Computed values

## methylated a-SiO2 slab modeling SiOCH, bearing 2.8 Si-CH3 groups and 1.4 OH groups per nm², reaction O-[C3H9Si]* + Ru(dmpd)2 → O-Ru(dmpd)* + [C3H9Si]dmpd (Ru(dmpd)2 = bis(2,4-dimethylpentadienyl)ruthenium) at a full inhibitor layer of (dimethylamino)trimethylsilane (bound by SiMe3(NMe2) + H* → SiC3H9* + C2H7N; 0.7 per nm²), 1.45 nm² cell, gas at 10 Pa
transition-state theory on optB88-vdW//r²SCAN+rVV10 results
remark: not checked against measurements; from a constrained structure, not a true saddle; one patch of a glass that a learned potential made; the slab may have a lower form; with estimated vibrations
decadic logarithm of the rate coefficient in s⁻¹ for reaction out of the adsorbed state at 250 °C: -13.9